Task: estimate the RPBE//r2SCAN+rVV10 result for the reaction NH3(g) + CH3* → NH2* + CH4(g) (exchange with a surface group; the molecule's H atom bonds to the surface group's C atom, and the rest of the molecule stays on the surface) at a surface Ga atom on otherwise clean GaN(101̄0) with one In placed in the nearest top site of like kind that is not bonded to the site (H on an adjacent N, 1.32 nm² surface cell) (remark: not checked against measurements; a higher saddle may lie on the way; the barrier may be largely the molecule's release from another site; the saddle may be that of another motion).
Answer: activation energy (largest minimum-to-saddle rise) 1.22 eV, apparent barrier referenced to separated reactants 0.25 eV and back-reaction barrier (largest minimum-to-saddle climb) 1.16 eV

Q: What does rev-vdW-DF2 on r2SCAN+rVV10 geometries give for the reaction Ti-O + H2 → Ti-H + H-O of one molecule with one Ti-O bond in vitreous SrTiO₃ (at a representative 1.74 Å Ti–O bond, attacked Ti coordinated by 5 O, leaving O by 1 Ti and 3 Sr at 111°, 127° and 142° to the bond) (remark: barely checked against measurements; a learned potential made the glass; other bonds change too; probably about 0.2 eV too low, to judge by coupled cluster on molecules; the search is unsure in glasses with a metal; reducing the cations instead may be far more favourable; includes the molecule's move from another atom, where it may react more easily; the attacked bond doesn't fully break)?
A: The activation energy Ea from the lowest-energy pre-reaction state at the bond is 1.07 eV.

Task: estimate the r2SCAN+rVV10 result for the etch step (*NH)2(*O)SiF + H2O(g) → (*NH)2SiF(OH) + *OH (H2O breaking the Si-O back bond) on a-Si₂N₂O (1.7 NH₂ nm⁻², 3.4 OH nm⁻², 3.4 NH nm⁻²) (before its 1.64 Å bond breaks, the reacting Si has bonded neighbors F at 1.59 Å, O at 1.64 Å and N at 1.69 and 1.71 Å, simulation cell area 1.18 nm²) (remark: this method missed its lab check on barriers; a lower path may exist; its edge-sharing tetrahedra may be unusually reactive; one patch of a glass that a learned potential made; one site of one small amorphous model; the surface is metastable, as it has a lower form).
Answer: Ea (from the adsorbed state) 1.95 eV, ΔE‡ measured from the separated reactants 1.37 eV and reverse barrier 1.97 eV

Q: What does ωB97M-V//r2SCAN+rVV10 give for the ligand transfer F* + AlCl2(CH3) → Cl* + AlFCl(CH3), which hands Cl to a top Si atom (originally bonded to 3 N and 1 F) on β-Si3N4(0001) with 6.0 F and 6.0 NH per nm² (1.50 nm² cell) (remark: r2SCAN+rVV10 missed its lab check on barriers; a higher saddle may lie on the way; a lower path may exist)?
A: The Ea from the adsorbed state is 1.54 eV, the energy of the TS referenced to the separated reactants is 0.58 eV and the activation energy of the reverse reaction, measured from the adsorbed products is 1.20 eV.

Q: What does HSE06-D3(BJ)//r2SCAN+rVV10 give for the reaction AsH3(g) + CH3* → AsH2* + CH4(g) (exchange with a surface group; the molecule's H atom bonds to the surface group's C atom, and the rest of the molecule stays on the surface) at a surface Ga atom on otherwise bare GaSb(110) (H on an adjacent Sb, 1.58 nm² surface cell) (remark: not checked against measurements)?
A: The Ea from the adsorbed state is 1.12 eV, the apparent barrier referenced to separated reactants is 0.22 eV and the reverse reaction barrier relative to the adsorbed product state is 1.55 eV.

Q: What does RPBE//r2SCAN+rVV10 give for the reaction F* + H* → HF(g) (recombinative desorption) at facing atoms of two dimer rows (Ge-F and Ge-H) on otherwise clean Ge(001)-2×1 (2.56 nm² cell) (remark: r2SCAN+rVV10 missed its lab check on barriers)?
A: The activation barrier is 1.52 eV and the reverse reaction barrier relative to the adsorbed product state is 0.88 eV.

Task: estimate the r2SCAN+rVV10 result for the reaction O-Si(SiCl3)Cl2* + Me2NNH2 → O-Si(SiCl3)Cl(NHNMe2)* + HCl (co-reactant's ligand exchange; following O-H* + Si2Cl6 → O-Si(SiCl3)Cl2* + HCl; the grafted Si is bonded to one O of the surface; SiCl3 = trichlorosilyl) on α-cristobalite SiO₂(101) slab with 4.9 single Si–OH groups per square nanometer of surface (simulation box cross-sectional area: 1.63 nm2) (remark: this method missed its lab check on barriers; a higher saddle may lie on the way; no saddle was found).
Answer: activation energy Ea measured from the adsorbed state 0.95 eV

Task: estimate the r2SCAN+rVV10 result for the etch step CCl4(g) → CCl3 (on 1 Si) + Cl (on 1 Si) (CCl4 breaking its C-Cl bond) on bare Si(111)-(2×2) with adatoms and rest atoms (periodic surface cell, 1.54 nm² in area) (remark: not checked against measurements).
Answer: Ea from the adsorbed state 0.20 eV, energy of the TS referenced to the separated reactants -0.40 eV, reverse barrier 3.30 eV and overall barrier (largest rise from any state to a later one) 0.20 eV

Task: estimate the r2SCAN on r2SCAN+rVV10 geometries result for the reaction Si-O + HF → Si-F + H-O of one molecule with one Si-O bond in vitreous CaMgSi₂O₆ (representative scissile bond of 1.65 Å, attacked Si center 4-fold coordinated by O, departing O 2-fold by Si with a bond angle of 121°) (remark: barely checked against measurements; a learned potential made the glass; other bonds change too; probably about 0.2 eV too low, to judge by coupled cluster on molecules; the search is unsure in glasses with a metal; includes the molecule's move from another atom, where it may react more easily).
Answer: activation energy Ea from the lowest-energy pre-reaction state at the bond 1.80 eV

Q: What does HSE06-D3(BJ)//r2SCAN+rVV10 give for the reaction Ge2H5* + H* → GeH2* + GeH4(g) (elimination from an adsorbed fragment; the group's GeH3 leaves with the other site's H, and its Ge atom bonds to that site) at two bonded surface atoms (Ge-Ge2H5 and Ge-H) on otherwise hydrogen-covered (110) surface of silicon (simulation box cross-sectional area: 1.25 nm2) (remark: not checked against measurements; the saddle may be that of another motion)?
A: The activation energy, taken as the largest minimum-to-saddle rise is 2.27 eV and the back-reaction barrier, largest climb from a minimum to a saddle point is 0.63 eV.

Task: estimate the HSE06-D3(BJ)//r2SCAN+rVV10 result for the reaction SiH3CH3(g) → SiH2CH3* + H* (dissociative adsorption) at the two atoms of one dimer (bare Si and bare Si) on otherwise H-covered 3C-SiC(001)-2×1 (slab model with a 1.52 nm² lateral cell) (remark: r2SCAN+rVV10 missed its lab check on barriers).
Answer: Ea from the adsorbed state 0.17 eV, apparent barrier referenced to separated reactants -0.72 eV and reverse barrier 2.69 eV

Q: What does RPBE//r2SCAN+rVV10 give for the reaction CH3* + H* → CH4(g) (recombinative desorption) at two bonded surface atoms (Ga-CH3 and N-H) on otherwise uncovered (101̄0) GaN at a lateral lattice strain of +1.5% (slab model with a 1.35 nm² lateral cell) (remark: r2SCAN+rVV10 missed its lab check on barriers)?
A: The activation barrier is 2.33 eV and the reverse reaction barrier relative to the adsorbed product state is 1.14 eV.